Simulation summary

Calculations on gaseous SiCl2(PH3) (name: dichloro(phosphine)silicon) with binary-encounter-Bethe (BEB) theory on G0W0 levels//ωB97X-D3(BJ) (remark: not checked against measurements) yield a total electron-impact ionization cross section at 70 eV of 15.9 Å², a total electron-impact ionization cross section at 100 eV of 14.8 Å², a total electron-impact ionization cross section at 200 eV of 11.0 Å², a total electron-impact ionization cross section at 500 eV of 6.13 Å² and a total electron-impact ionization cross section at 1000 eV of 3.63 Å².

With HSE, we obtain for an O atom (bonded to 2 Si at 1.61 to 1.67 Å with an angle of 131°; 3.1 Å from the defect's centre; 1.5 Å into the amorphous SiO2 from the interface) at a Si dangling bond (backed by two Si and one Ge, a centre of the Pb family) (charge -1; 0.7 Å into the Si0.5Ge0.5 from the interface) in a stack of SiO2-capped Si0.5Ge0.5(001) pseudomorphically strained to silicon (remark: one small model of the interface; the alloy is an ordered stand-in) a ground-state O partial charge from intrinsic atomic orbitals of -0.92 e.

With r²SCAN, we obtain for an O atom (bonded to 3 Ga; 3.74 Å from the defect) at an O vacancy with one H 2.8 Å away (charge -1; as H on metal; the missing O was bonded to 3 Ga; the metals nearest to the vacant site are Ga at 1.5 Å, Ga at 1.7 Å, Ga at 2.2 Å, Ga at 3.2 Å and Ga at 3.3 Å) in amorphous In-Ga-O with In:Ga = 1:5 (remark: such values missed their lab check; a learned potential made the glass; metals trap two of the electrons, and in HSE06 such forms are almost never as stable as charge +1; the sign means little, as η is near 1) a nuclear quadrupole coupling constant C_Q of ¹⁷O of -1.85 MHz and a quadrupole asymmetry parameter η of 0.92.

With r²SCAN+rVV10, we obtain for rock salt GaN with As on 2.08% of the anion sites (relaxed lattice, Ga48N47As simulation cell) a mean Ga charge state from Bader partitioning, positive for electron loss of 1.74 e, a mean N charge state from Bader partitioning, positive for electron loss of -1.75 e and a mean As charge state from Bader partitioning, positive for electron loss of -1.02 e.

With BEEF-vdW on rev-vdW-DF2 geometries, we obtain for an ordered monolayer of the carboxylic acid C8H8O2 (R-COOH → RCOO* + H*, R = benzyl, H* on a surface anion) on bare α-Al2O3(0001) slab (remark: not checked against measurements; a small difference, which magnifies errors) an incremental reaction energy per added molecule (2.56 → 3.41 nm⁻², negative if exothermic) of -2.3 eV.

With r²SCAN, we obtain for undissociated screw dislocation with interstitial Ag at its core, in cubic ZnS (zinc monosulfide) [F-43m] (Burgers vector 1/2⟨110⟩, line along ⟨110⟩, core structure: shuffle set, in the middle of a six-membered ring, one defect per 15.2 Å of line) a nearest-neighbour distance of Ag in the bulk, charge state +1 of 2.56 Å and a Löwdin charge of Ag in the bulk, charge state +1 of 0.56 e.

With DD-PBE0 on HSE06 geometries, we obtain for W on Hf's site next to a vacancy of Hf in monoclinic HfO2 [P21/c] (charge -1, spin 1/2, about C1 symmetry, nucleus: Hf with 7 O at 2.05 to 2.26 Å, 3.63 Å from the atom with the most spin) (remark: this charge is never the stable one; the isotropic part lacks core polarization) an A_iso(¹⁷⁷Hf) of -1.63 MHz and a dipolar ¹⁷⁷Hf hyperfine coupling constant T (A∥ = a_iso + 2T) of 0.09 MHz.

With PBEsol on rescaled r²SCAN geometries (VASP), we obtain for lithium interstitial at a coherent twin boundary (CTB) lying on (111) in cubic Si (elemental silicon) [Fd-3m] (charge state +1) (remark: not checked against measurements) a segregation energy at the lowest-energy site in the fault (negative = bound) of -0.140 eV.

Calculations on one vanadium atom on an unsupported hexagonal BN monolayer with a 21.8° tilt boundary of five- and seven-membered rings, with N-N bonds (at its most stable site) with r²SCAN+rVV10 yield an atom height above the monolayer mid-plane of -1.95 Å, a Bader effective charge of V, positive for electron loss of 1.06 e, a Hirshfeld spin moment of V of 2.91 μB, a total magnetisation of 3 μB and a shortest vanadium–nitrogen distance of 1.86 Å.

Calculations on the fifth transition state in the aqueous cleavage of the B-N bond of B(NH2)2-NHB(NH2)2 (a cluster model of boron nitride) by acid hydrolysis with H3O⁺ (3 further explicit waters, etchant at 1 mol/L, associative path; at this point: H transfer) with B3LYP-D4/C-PCM yield a B–N_LG distance (LG: leaving group) of 1.609 Å and an imaginary frequency magnitude of 853 cm-1.

Calculations on B trapped at a vacancy of Si in ZrSi2 [Cmcm] (the lowest of the inequivalent Si sites, B next to 2 Si) with PBEsol on rescaled r²SCAN geometries (remark: not checked against measurements) yield an E_b of interstitial B to the vacancy (no ZPE, E_b > 0 for attraction) of 3.07 eV and a vacancy trap binding energy for the boron interstitial (attraction positive, r2SCAN ZPVE included) of 3.08 eV.

Calculations on a recoiling S atom in WS2 (2H polytype, bonded to 3 W, 150-atom cell at 0 K, at r2SCAN+rVV10's lattice, kicked along [0.7 0.3 -1 0.48], 31° from pointing at a bonded neighbour, on a line that passes 0.8 Å from the S atom 4.4 Å ahead) with r²SCAN molecular dynamics yield a highest kinetic energy reached by any atom except the primary knock-on atom after a recoil of 6.91 eV of 1.4 eV, a highest kinetic energy reached by any atom except the primary knock-on atom after a recoil of 11.9 eV of 2.6 eV, a highest kinetic energy reached by any atom except the primary knock-on atom after a recoil of 14.3 eV of 3.1 eV, a highest kinetic energy reached by any atom except the primary knock-on atom after a recoil of 17.2 eV of 3.7 eV, a highest kinetic energy reached by any atom except the primary knock-on atom after a recoil of 20.6 eV of 4.4 eV and a highest kinetic energy reached by any atom except the primary knock-on atom after a recoil of 24.8 eV of 5.5 eV.

Calculations on nitrogen vacancy near the interface of (0001)-oriented Al0.25Ga0.75N with Al2O3 (depth 0.9 Å in Al0.25Ga0.75N, interface 2 = N-polar (000-1) Al0.25Ga0.75N meeting Al2O3, 1 Al + 3 Ga nearest neighbours) with HSE (remark: one site in one model; this method missed its lab check) yield an E_t − E_v (+1/0), Al0.25Ga0.75N of 3.66 eV, a CTL (+1/0) depth below the Al0.25Ga0.75N CBM of 0.06 eV, a (+1/0) charge transition level above the a-Al2O3 VBM of 4.69 eV and an E_C − E_t (+1/0, a-Al2O3) of 0.75 eV.

With ωB97M-V/SMD//B3LYP-D4 with no outer waters, we obtain for the aqueous equilibrium [Ru(SO4)(H2O)5] + SO4²⁻ ⇌ [Ru(SO4)2(H2O)4]²⁻ + H2O (ligand, in any protonation state: sulfate) (remark: this method missed its lab check; the method's mean absolute error on like measurements is 9.3 log units; a structure keeps a stray imaginary mode) a log10 K_assoc at T = 25 °C of 8.0 and a standard Gibbs energy of reaction (Δ_rG°) at 25 °C of -45.6 kJ/mol.

With r²SCAN, we obtain for an O atom (bonded to 3 In and 1 Zn; 3.34 Å from the defect) at an O vacancy (charge +2; the missing O was bonded to 2 In and 1 Zn; nearest metals Zn at 2.2 Å, In at 2.3 Å, In at 2.4 Å, Zn at 2.7 Å and In at 3.0 Å) in a-InGaZnO (In:Ga:Zn = 3:1:2) (remark: not checked against measurements; a learned potential made the glass; includes a lasting rearrangement of the glass; without the cell's charged background, about 0.2 eV higher per unit of positive charge; with the core hole its sign may differ) an initial-state ΔBE(O 1s) vs. the O mean in the defect-free film of -0.38 eV and an O 1s BE shift (initial state only, same atom, defective minus pristine) of 0.00 eV.

With r²SCAN, we obtain for a Ga atom (with a share of the trapped electrons; neighbours O at 1.87, 1.91 and 1.93 Å; nearest metal Zn at 2.51 Å; 1.66 Å from the defect) at an O vacancy (charge 0; the missing O was bonded to 1 Ga and 3 Zn; nearest metals Zn at 1.4 Å, Ga at 1.7 Å, Zn at 1.9 Å, Zn at 2.4 Å and Zn at 3.4 Å) in amorphous Ga-Zn-O with Ga:Zn = 1:2 (remark: not checked against measurements; a learned potential made the glass; with the core hole its sign may differ) an initial-state ΔBE(Ga 1s) vs. the Ga mean in the defect-free film of 0.06 eV and a Ga 1s BE shift (initial state only, same atom, defective minus pristine) of 0.11 eV.

Calculations on the reactant complex of the gas-phase protolysis Ti(N(CH3)2)4 + H2O2 → Ti(N(CH3)2)3(OOH) + HN(CH3)2 (in the singlet electronic state) with ωB97X-D3(BJ) yield a H-N internuclear distance for the bond formed in going from reactants to products of 1.91 Å and a H-N Mayer bond order (bond formed by the reaction) of 0.06.

With LC-ωPBE-D3(BJ)/SMD//B3LYP-D4, we obtain for the silicon nitride wet-etch step in which aqueous F⁻ with NH4⁺ breaks the Si-N bond of the model cluster Si(NH2)(OH)2-NH2 (1 M pre-complexed etchant, +3 explicit H2O, associative route) (remark: this method missed its lab check) a complexation free energy at 25 °C (reactant complex minus separated reactants) of 24.0 kJ/mol, an activation free energy from the separated reactants to the first transition state (Si–F bond formation) at 25 °C of 44.6 kJ/mol, a free-energy difference at 25 °C (first intermediate, an adduct, minus separated reactants) of 33.0 kJ/mol, a Gibbs free energy of the second intermediate (adduct) relative to the separated reactants at 25 °C of -13.4 kJ/mol, a ΔG‡ for Si-N bond cleavage via TS3 measured from the separated reactants at 25 °C of 12.6 kJ/mol and a G_rel of the product complex (25 °C, reference: infinitely separated reactants) of -47.6 kJ/mol.

With r²SCAN+rVV10//rev-vdW-DF2, we obtain for adsorbed HCl splitting into Cl* and H* on the Ni/Si-terminated NiSi (111) facet precovered with 6.9 Cl per nm² (A = 1.16 nm²) (remark: the same calculation in rev-vdW-DF2 missed its lab check on clean surfaces' barriers; the layer rearranges into a higher form than its reference, and a lower one may exist) a reverse barrier height, E_b,rev, from products at infinite separation on the surface of 1.24 eV.

With HSE, we obtain for O vacancy with added N near the amorphous SiO2/amorphous InGaZnO4 interface (model 2) (at a depth of 1.3 Å in amorphous InGaZnO4 from interface 2) (remark: one site in one model; a lower structure may be missing; the defect moves or rebonds away from this site; includes a wider rearrangement of the stack; not checked against measurements) a nitrogen binding energy (positive when bound, relative to the free atom) for a charge-conserving reaction at q = +2 of 2.61 eV.

Calculations on TS4 for the aqueous cleavage of the Sn-O bond in the Sn(OH)3-OSn(OH)3 cluster model of SnO2 by H3PO4 (no further explicit waters, etchant at 1 mol/L, a path on which the metal first binds the new group; at this point: Sn-O breaks) with B3LYP-D4/C-PCM yield a Sn–O_LG distance (LG: leaving group) of 3.178 Å and an imaginary frequency magnitude of 73 cm-1.

Calculations on gaseous Fe(OH) (name: hydroxoiron) with G0W0@ωB97X-D3(BJ)//ωB97X-D3(BJ) (remark: not checked against measurements; a ground state's spin is unsure) yield a BE of occupied level 7 (levels counted from the highest, degeneracies grouped) of 12.4 eV, a BE of occupied level 8 (levels counted from the highest, degeneracies grouped) of 13.0 eV, a BE of occupied level 9 (levels counted from the highest, degeneracies grouped) of 13.5 eV, a BE of occupied level 10 (levels counted from the highest, degeneracies grouped) of 14.2 eV, a BE of occupied level 11 (levels counted from the highest, degeneracies grouped) of 16.2 eV and a BE of occupied level 12 (levels counted from the highest, degeneracies grouped) of 17.0 eV.

With DD-PBE0 on HSE06 geometries, we obtain for substitutional Y on the Ge site in alpha-quartz germanium(IV) oxide [P3_121] (charge +2, spin 3/2, about C1 symmetry, nucleus: Ge with 4 O at 1.74 to 1.79 Å, 1.79 Å from the atom with the most spin) (remark: a lower, rearranged state exists; a state with opposed spins is lower; the ground state is unsure) a site spin magnetisation (Voronoi-cell integration) of -0.008 electrons.

With LAK on r²SCAN geometries, we obtain for diamond (Fd-3m) with Al_C defects at a concentration of 5.5×10²¹ cm⁻³ (site fraction 3.12%) (neutral dopants in a periodic supercell, undoped r2SCAN lattice parameters, without SOC) (remark: not checked against measurements) a calculated forbidden energy gap of the dopant-free host of 4.751 eV.